DFT results

## amorphous Al2SiO5, reaction Al-O + HBr → Al-Br + H-O of one molecule with one Al-O bond, at one 2.09 Å bond picked for a low transition state, with the attacked Al bonded to 5 O, and the leaving O to 1 Si and 2 Al at angles of 92° and 132° to the bond, at the transition state
r2SCAN+rVV10 results
remark: a learned potential made the glass
net Bader charge of the aluminum atom under attack: 2.50 e
atoms-in-molecules (AIM) net charge of the leaving oxygen: -1.56 e
AIM charge on the bromine atom from the reactant molecule: -0.40 e
partial charge (Bader) on the transferred H: 0.34 e

## wurtzite ZnO (P63mc), As on O's site, net spin 1 μB at charge +2 and 2 μB at charge +1, in a metastable form at charge +2
HISS results
remark: one charge is never the lowest (negative U); a lower electronic state was found; such values missed their lab check
structural relaxation energy of the q = +2 state from the atomic positions of the q = +1 state: 0.65 eV
Huang–Rhys S of the final charge state +2 after a vertical transition at the geometry of charge state +1: 25
effective phonon energy at charge +2, +2/+1 configuration coordinate: 20 meV
structural relaxation energy of the q = +1 state from the atomic positions of the q = +2 state: 0.77 eV
Huang–Rhys S of the final charge state +1 after a vertical transition at the geometry of charge state +2: 27
effective phonon energy at charge +1, +2/+1 configuration coordinate: 24 meV

## NH$_2$-treated Ga dangling bond (N3 back-bonded) near the SiO$_2$/Al$_{0.25}$Ga$_{0.75}$N interface on the polar faces, 0.6 Å into the Al0.25Ga0.75N from interface 1, the metal face, (0001), of Al0.25Ga0.75N against SiO2
HISS results
remark: one site in one model; the site was built around H, so may be tight; a lower structure may be missing; the passivant also bonds to other atoms; its depth differs with its charge; not checked against measurements
NH$_2$ binding energy (positive = bound) vs. the free radical, charge state 0 before and after: 4.07 eV
binding energy of NH$_2$ (positive for bound) referenced to the free NH$_2$ radical, E$_F$ at the valence-band maximum of Al$_{0.25}$Ga$_{0.75}$N: 2.49 eV
E$_b$ relative to an isolated NH$_2$ radical (positive if bound), E$_F$ at midgap of Al$_{0.25}$Ga$_{0.75}$N: 2.80 eV
E$_{bind}$ (> 0 for bound) with respect to free NH$_2$•, E$_F$ at CBM(Al$_{0.25}$Ga$_{0.75}$N): 3.72 eV

## monoclinic HfO$_2$, defect pair of a C-for-O substitution and a S-for-O substitution, charge -1, spin 1/2, on the O site with 4 Hf at a mean 2.20 Å and the O site with 3 Hf at a mean 2.08 Å, about C1 symmetry, nucleus: Hf with 6 O at 2.09 to 2.21 Å and 1 S at 2.42 Å, 4.55 Å from the atom with the most spin
DFT-HSE06 results
remark: this charge is never the stable one
net unpaired spin inside the atomic Voronoi polyhedron: 0.039 electrons
s contribution to the site's PAW-sphere spin magnetisation: 0.002 electrons
atomic p spin population ρ$_p$ (PAW sphere): 0.003 electrons
d-orbital spin population in the atom's PAW sphere: 0.022 electrons